NaCl-type cadmium selenide was studied in PBEsol, where its mean Fermi velocity equals 4.374 10⁵ m/s.
Al2Cu [P-3m1] was studied in r²SCAN (remark: doubtful), where its mean Fermi velocity equals 9.603 10⁵ m/s.
Within PBEsol, ordered TiSi0.5Ge0.5 [P-6m2] is found to have a mean Fermi velocity of 3.191 10⁵ m/s, a shear modulus (Hill average) of 44.85 GPa, a Young's modulus (Hill average) of 119.3 GPa, an elastic constant C11 of 128.6 GPa, an elastic constant C12 of 92.43 GPa and an elastic constant C13 of 111.8 GPa.
PdSe (palladium(II) selenide) [P63/mmc] was studied in PW91 (remark: doubtful), where its mean Fermi velocity equals 4.643 10⁵ m/s.
Within PBE, MgPb [Pmma] is found to have a mean Fermi velocity of 11.00 10⁵ m/s.
β1-trinickel silicide was studied in PBEsol, where its mean Fermi velocity equals 1.661 10⁵ m/s.
Within revPBE, L11 NiCu is found to have a mean Fermi velocity of 3.574 10⁵ m/s.
Within LDA, CuPbO2 [P4mm] is found to have a mean Fermi velocity of 4.753 10⁵ m/s.
Within rVV10, L12 YIn3 (remark: doubtful) is found to have a mean Fermi velocity of 6.597 10⁵ m/s.
3R-niobium diselenide was studied in LDA (VWN), where its mean Fermi velocity equals 2.630 10⁵ m/s.
Within r²SCAN, TiTe2 (titanium ditelluride) [R3m] is found to have a mean Fermi velocity of 2.513 10⁵ m/s.
NiH (nickel hydride) [Fm-3m] was studied in PW91, where its mean Fermi velocity equals 4.095 10⁵ m/s.
GdLi [Pm-3m] was studied in PW91, where its mean Fermi velocity equals 3.653 10⁵ m/s and its largest spin moment on one atom equals 8.084 μB.
Mg2PdZn [P4/mmm] was studied in revPBE (remark: doubtful), where its mean Fermi velocity equals 9.752 10⁵ m/s.
Heusler FeCo2Ge was studied in PBE, where its mean Fermi velocity equals 2.753 10⁵ m/s and its largest spin moment on one atom equals 2.758 μB.
Within PBE, PdAu [R-3m] is found to have a mean Fermi velocity of 4.980 10⁵ m/s.
Within PW91, TiRuNiGa [P4mm] (remark: doubtful) is found to have a mean Fermi velocity of 3.597 10⁵ m/s.
Within r²SCAN+D3(BJ), CrB-type calcium monosilicide (remark: doubtful) is found to have a mean Fermi velocity of 3.690 10⁵ m/s.
RhCo [P-6m2] was studied in PBEsol, where its mean Fermi velocity equals 3.361 10⁵ m/s, its spin polarisation near the Fermi level equals -3.80 % and its largest spin moment on one atom equals 1.833 μB.
Within LDA, VTiSi2 [Cmmm] is found to have a mean Fermi velocity of 3.249 10⁵ m/s.
PbCdTe2 [R-3m] was studied in LDA, where its mean Fermi velocity equals 5.648 10⁵ m/s.
Within PBE, NiCu2 [Immm] is found to have a mean Fermi velocity of 4.807 10⁵ m/s.
Within LDA, delafossite PdCoO2 is found to have a mean Fermi velocity of 5.188 10⁵ m/s.
Within PBEsol, ordered Zr0.5Ti0.5N [P-6m2] (remark: doubtful) is found to have a mean Fermi velocity of 4.315 10⁵ m/s.